Computed values

When rock-salt hafnium mononitride (Fm-3m) is calculated with LDA, the density of states within about 0.2 eV of the Fermi level is 0.312 states/eV per atom and the mean Fermi velocity is 10.70 10⁵ m/s.

When rhombohedral Ca2P (R-3m) (-1.5% equibiaxial strain in (0001)) is calculated with r2SCAN+D3(BJ), the density of states within about 0.2 eV of the Fermi level is 0.471 states/eV per atom, the mean Fermi velocity is 3.697 10⁵ m/s, the energy relative to the unstrained cell is 3.933 meV/atom and the mean in-plane stress, positive in tension is -1.214 GPa.

We ran LDA on hexagonal Ag3Ni2Sr (P6/mmm) (+0.5% equibiaxial strain in (0001)) (remark: doubtful) and found that its density of states within about 0.2 eV of the Fermi level is 0.561 states/eV per atom.

We ran LDA on W2Ir3Co3 (Amm2) and found that its density of states within about 0.2 eV of the Fermi level is 0.785 states/eV per atom and its largest spin moment on one atom is 0.000 μB.